Computed values

[r2SCAN linear response, Monte Carlo] spinel Cr2CuS4, transition: Curie: Curie temperature from linear-response exchange parameters = 373 K [experimental value: Curie temperature 380 K (spinel)]
[r2SCAN linear response, Monte Carlo] Ti5Co6In (Cmmm), transition: Curie: Curie temperature from linear-response exchange parameters = 562 K